Simulation summary

| formula | symmetry | functional | result |
|---|---|---|---|
| EuSrI2F2 | P4mm | r2SCAN+rVV10 | F 2p electron count per atom (filled states) 5.7; centroid of the occupied F 2p PDOS (E_VBM = 0) -7.49 eV |
| NpBaTlS4 | I4mm | r2SCAN+rVV10 | Tl 6s electron count per atom (filled states) 1.9; centroid of the occupied Tl 6s PDOS (E_VBM = 0) -4.20 eV; Tl 6p electron count per atom (filled states) 0.8; Ba 5p electron count per atom (filled states) 6.0; centroid of the occupied Ba 5p PDOS (E_VBM = 0) -12.78 eV; Np 6d electron count per atom (filled states) 2.7 |
| fassinaite (Pb2CO6S2) | - | DFT (r2SCAN) | S 3p electron count per atom (filled states) 2.9; centroid of the occupied S 3p PDOS (E_VBM = 0) -3.02 eV; O 2p electron count per atom (filled states) 4.8; centroid of the occupied O 2p PDOS (E_VBM = 0) -4.11 eV |
| Zn4PtPd15 | P4/mmm | DFT (r2SCAN) | Pd 4d electron count per atom (filled states) 9.4; palladium 4d band centre (filled states only, Fermi level at zero) -2.62 eV; Pt 5d electron count per atom (filled states) 9.0; platinum 5d band centre (filled states only, Fermi level at zero) -2.74 eV; Zn 3d electron count per atom (filled states) 10; zinc 3d band centre (filled states only, Fermi level at zero) -6.98 eV |
| RuPdO4 | P2_1/c | DFT (r2SCAN) | Pd 4d electron count per atom (filled states) 7.9; centroid of the occupied Pd 4d PDOS (E_VBM = 0) -4.35 eV; Ru 4d electron count per atom (filled states) 5.8; centroid of the occupied Ru 4d PDOS (E_VBM = 0) -3.50 eV; O 2p electron count per atom (filled states) 4.8; centroid of the occupied O 2p PDOS (E_VBM = 0) -4.36 eV |
| VCaNaCl6 | P-31c | r2SCAN+U+rVV10 | V 3d electron count per atom (filled states) 3.4; centroid of the occupied V 3d PDOS (E_VBM = 0) -1.83 eV; Cl 3p electron count per atom (filled states) 5.6; centroid of the occupied Cl 3p PDOS (E_VBM = 0) -2.25 eV |
| VMo3Cr4 | Pmmm | DFT (r2SCAN) | V 3d electron count per atom (filled states) 3.8; vanadium 3d band centre (filled states only, Fermi level at zero) -1.78 eV; Mo 4d electron count per atom (filled states) 5.2; molybdenum 4d band centre (filled states only, Fermi level at zero) -2.83 eV; Cr 3d electron count per atom (filled states) 5.1; chromium 3d band centre (filled states only, Fermi level at zero) -2.08 eV |
| Li3Pd | Fm-3m | DFT (r2SCAN) | Pd 4d electron count per atom (filled states) 9.7; palladium 4d band centre (filled states only, Fermi level at zero) -2.50 eV |
| Fe3TaB2 | P6/mmm | DFT (r2SCAN) | Ta 5d electron count per atom (filled states) 3.9; tantalum 5d band centre (filled states only, Fermi level at zero) -3.08 eV; Fe 3d electron count per atom (filled states) 6.8; iron 3d band centre (filled states only, Fermi level at zero) -2.97 eV; B 2p electron count per atom (filled states) 2.7; boron 2p band centre (filled states only, Fermi level at zero) -4.43 eV |
| V2Mn3Co3O16 | P1 | r2SCAN+U | O 2p electron count per atom (filled states) 4.8; centroid of the occupied O 2p PDOS (E_VBM = 0) -3.17 eV |
| CrZr6Te2 | P-62m | DFT (r2SCAN) | Zr 4d electron count per atom (filled states) 3.2; zirconium 4d band centre (filled states only, Fermi level at zero) -1.77 eV; Cr 3d electron count per atom (filled states) 5.0; chromium 3d band centre (filled states only, Fermi level at zero) -2.00 eV; Te 5s electron count per atom (filled states) 1.6; tellurium 5s band centre (filled states only, Fermi level at zero) -13.16 eV |
| In8FeSc2 | P4/mmm | DFT (r2SCAN) | In 5p electron count per atom (filled states) 2.1; indium 5p band centre (filled states only, Fermi level at zero) -3.56 eV |
| Mg13In3 | Amm2 | DFT (r2SCAN) | In 5s electron count per atom (filled states) 1.6; indium 5s band centre (filled states only, Fermi level at zero) -5.42 eV; In 5p electron count per atom (filled states) 3.2; indium 5p band centre (filled states only, Fermi level at zero) -2.95 eV |
| kusachiite (copper bismuth oxide) | - | DFT (r2SCAN) | Bi 6s electron count per atom (filled states) 1.7; centroid of the occupied Bi 6s PDOS (E_VBM = 0) -9.09 eV; Bi 6p electron count per atom (filled states) 1.5; centroid of the occupied Bi 6p PDOS (E_VBM = 0) -4.11 eV; Cu 3d electron count per atom (filled states) 9.2; centroid of the occupied Cu 3d PDOS (E_VBM = 0) -2.70 eV |
| Zr2TiNi3PdAs4 | Pm | DFT (r2SCAN) | Pd 4d electron count per atom (filled states) 9.1; palladium 4d band centre (filled states only, Fermi level at zero) -4.08 eV; As 4s electron count per atom (filled states) 1.6; arsenic 4s band centre (filled states only, Fermi level at zero) -12.19 eV; As 4p electron count per atom (filled states) 3.8; arsenic 4p band centre (filled states only, Fermi level at zero) -4.33 eV |
| Np3ThRb3Se8 | C2/m | r2SCAN+rVV10 | Np 5f electron count per atom (filled states) 4.2; centroid of the occupied Np 5f PDOS (E_VBM = 0) -0.65 eV; Se 4p electron count per atom (filled states) 4.7; centroid of the occupied Se 4p PDOS (E_VBM = 0) -2.81 eV |
| C9H6O2 | P-1 | r2SCAN+rVV10 | C 2p electron count per atom (filled states) 2.7; centroid of the occupied C 2p PDOS (E_VBM = 0) -4.61 eV; H 1s electron count per atom (filled states) 0.6; centroid of the occupied H 1s PDOS (E_VBM = 0) -6.40 eV; O 2p electron count per atom (filled states) 4.6; centroid of the occupied O 2p PDOS (E_VBM = 0) -4.60 eV |
| Au7Ag | Fm-3m | DFT (r2SCAN) | Ag 4d electron count per atom (filled states) 9.9; silver 4d band centre (filled states only, Fermi level at zero) -4.60 eV; Au 5d electron count per atom (filled states) 9.8; gold 5d band centre (filled states only, Fermi level at zero) -4.30 eV |
| C13H8Cu2N2O5 | C2/c | r2SCAN+rVV10 | N 2p electron count per atom (filled states) 3.3; centroid of the occupied N 2p PDOS (E_VBM = 0) -5.19 eV; H 1s electron count per atom (filled states) 0.7; centroid of the occupied H 1s PDOS (E_VBM = 0) -6.63 eV; Cu 3d electron count per atom (filled states) 9.6; centroid of the occupied Cu 3d PDOS (E_VBM = 0) -1.46 eV |
| Co10FeMn4Si5 | R-3m | DFT (r2SCAN) | Mn 3d electron count per atom (filled states) 5.8; manganese 3d band centre (filled states only, Fermi level at zero) -2.55 eV; Fe 3d electron count per atom (filled states) 6.6; iron 3d band centre (filled states only, Fermi level at zero) -3.64 eV; Co 3d electron count per atom (filled states) 8.0; cobalt 3d band centre (filled states only, Fermi level at zero) -2.33 eV |
| Y2Rh3PdGa4 | P-4m2 | DFT (r2SCAN) | Ga 4s electron count per atom (filled states) 1.1; gallium 4s band centre (filled states only, Fermi level at zero) -7.07 eV; Ga 4p electron count per atom (filled states) 2.1; gallium 4p band centre (filled states only, Fermi level at zero) -3.19 eV |
| La4GeBiTe2 | P2/m | r2SCAN+rVV10 | La 5d electron count per atom (filled states) 2.0; La 4f electron count per atom (filled states) 0.2; lanthanum 4f band centre (filled states only, Fermi level at zero) -1.88 eV; Ge 4s electron count per atom (filled states) 1.4; germanium 4s band centre (filled states only, Fermi level at zero) -7.65 eV; Ge 4p electron count per atom (filled states) 3.1 |
| Co2PaSiC | Cmcm | DFT (r2SCAN) | Pa 6d electron count per atom (filled states) 3.1; Pa 5f electron count per atom (filled states) 1.7; protactinium 5f band centre (filled states only, Fermi level at zero) -1.49 eV; Co 3d electron count per atom (filled states) 7.8; cobalt 3d band centre (filled states only, Fermi level at zero) -2.24 eV; Si 3p electron count per atom (filled states) 2.8 |
| WCs2BrF6 | C2/m | r2SCAN+U | Cs 5p electron count per atom (filled states) 6.0; centroid of the occupied Cs 5p PDOS (E_VBM = 0) -6.97 eV; W 5d electron count per atom (filled states) 2.9; centroid of the occupied W 5d PDOS (E_VBM = 0) -5.92 eV; Br 4p electron count per atom (filled states) 5.8; centroid of the occupied Br 4p PDOS (E_VBM = 0) -0.35 eV |